At the DFT-PBEsol level, In3BP4 in P-4m2 shows a C33 of 132.6 GPa, a C44 of 46.14 GPa, a VRH Poisson's ratio of 0.299, an empirical-model Hv of 5.559 GPa, a speed of sound (longitudinal, polycrystalline) of 5.251 km s⁻¹ and a transverse acoustic velocity v_T in polycrystalline form of 2.812 km s⁻¹.